We ran DFT (PBE) on a neutral Sb monovacancy (V_Sb) (next to 1 Al and 3 Ga) in GaAl2Sb3 (space group P3m1) (24-atom cell, μi = μi(pure element)) and found that its E_f is 2.68 eV. We ran WC on neutral Si on the Ge site (Si_Ge) in Ti2SiGe (space group C2/m) (+2.4% biaxial strain in the (001) plane of the ordered structure, 36-atom supercell, referenced to the pure elements) (remark: doubtful: it includes the strain energy of another functional's geometry) and found that its E_f is -0.23 eV. When neutral Hf on the Mn site (Hf_Mn) in MnHfO3 (space group R3c) (40-atom cell, μi = μi(pure element)) is calculated with DFT-LDA (remark: doubtful), the E_f is -2.22 eV. When a neutral Si monovacancy (V_Si) (next to 3 C) in CSi3 (space group R3m) (28-site supercell, μ_Si at the Si-rich limit) is calculated with DFT (PBEsol) (remark: doubtful), the E_f is -1.37 eV. When a neutral C vacancy (next to 3 Si and 1 Ta) in TaSiC2 (space group R3m) (28-atom cell, from the pure elements) is calculated with PET-OMAD-S (machine-learned potential), the E_f is 1.37 eV. When neutral Si on the Ge site (Si_Ge) in RuNiGeSi (space group P2_1) (32-atom cell, μi = μi(pure element)) is calculated with DFT (PBE) (remark: doubtful: it includes the strain energy of another functional's geometry), the E_f is -0.74 eV. We ran DFT (PBE) on a neutral Ge monovacancy (V_Ge) (site 4 of 4) in SiGe (space group P1) (32-site supercell, μ_Si at the Si-rich limit) (remark: doubtful: it includes the strain energy of another functional's geometry) and found that its E_f is 2.68 eV. When a neutral In vacancy in InGa3Se4 (space group P3m1) (32-atom cell, from the pure elements) is calculated with PBEsol+D3 (remark: doubtful: it includes the strain energy of another functional's geometry), the E_f is 3.15 eV. We ran DFT (PBE) on a neutral Zn vacancy (12-fold site) in SrZn13 (space group Fm-3c) (28-atom cell, Sr-rich) (remark: doubtful: it includes the strain energy of another functional's geometry) and found that its E_f is 0.25 eV. We ran DFT (PBEsol) on a neutral Ga-on-Sb antisite (site 5 of 5) in Ga5AlAsSb5 (space group Pmm2) (24-atom cell, from the pure elements) (remark: doubtful) and found that its E_f is 1.01 eV. When neutral Si on the Ge site (Si_Ge) in Mg8SiGe3 (space group Pm-3m) (24-atom cell, μi = μi(pure element)) is calculated with PW91 (remark: doubtful: it includes the strain energy of another functional's geometry), the E_f is 0.36 eV. We ran optB88-vdW on a neutral F interstitial in NbMoS4 (space group Pmma) (24-atom cell, from the pure elements) (remark: doubtful: it includes the strain energy of another functional's geometry) and found that its E_f is -0.28 eV. We ran DFT (PBEsol) on a neutral O interstitial in willemite-II Si3N4 (space group I-43d) (28-atom cell, N-rich) and found that its E_f is 1.88 eV. When a neutral Bi self-interstitial (Bi_i) in Al5Sb4Bi (space group I-4m2) (50-atom cell, μi = μi(pure element)) is calculated with DFT-LDA (remark: doubtful: it includes the strain energy of another functional's geometry), the E_f is 2.48 eV. When a neutral Mo monovacancy (V_Mo) in TaMoSSe3 (space group P3m1) (24-atom cell, μi = μi(pure element)) is calculated with rev-vdW-DF2 (remark: doubtful: it includes the strain energy of another functional's geometry), the E_f is 5.39 eV. We ran r²SCAN+SOC on a neutral Th self-interstitial (Th_i) in NaTh3 (space group Pm-3m) (32-site supercell, μ_Na at the Na-rich limit) (remark: doubtful: it includes the strain energy of another functional's geometry) and found that its E_f is 0.24 eV. When a neutral Zn monovacancy (V_Zn) (site 3 of 3) in MgZn5O6 (space group R3) (24-atom cell, μi = μi(pure element)) is calculated with DFT (PBEsol), the E_f is 5.70 eV. When a neutral Ba monovacancy (V_Ba) in Ba2TiTaO6 (space group P4/mmm) (30-atom cell, μi = μi(pure element)) is calculated with DFT (PBE), the E_f is 3.16 eV. We ran DFT (r2SCAN) on the neutral O interstitial (O_i) in A15 Mo3Os (32-site supercell, μ_Os at the Os-rich limit) and found that its E_f is -0.15 eV. We ran DFT (r2SCAN) on a neutral Zr monovacancy (V_Zr) in ZrWN2 (space group P-6m2) (32-atom cell, μi = μi(pure element)) (remark: doubtful: it includes the strain energy of another functional's geometry) and found that its E_f is 2.44 eV. We ran PBE+D4 on neutral As on the P site (As_P) (site 2 of 3) in Al8P3As5 (space group Cm) (32-atom cell, μi = μi(pure element)) (remark: doubtful: it includes the strain energy of another functional's geometry) and found that its E_f is 0.28 eV. When neutral Te on the S site (Te_S) (next to 4 Cd) in Cd3Zn3S2Te4 (space group P3m1) (36-atom cell, μi = μi(pure element)) is calculated with PBE+D3(BJ) (remark: doubtful: it includes the strain energy of another functional's geometry), the E_f is 0.63 eV. When a neutral C self-interstitial (C_i) in rhombohedral Al4C3 (28-site supercell, μ_C at the C-rich limit) is calculated with RPBE (remark: doubtful: it includes the strain energy of another functional's geometry), the E_f is 4.01 eV. When neutral Sn on the Si site (Sn_Si) (site 2 of 2) in SnGe3Si2N8 (space group Pm) (42-atom cell, μi = μi(pure element)) is calculated with DFT (r2SCAN), the E_f is 3.93 eV.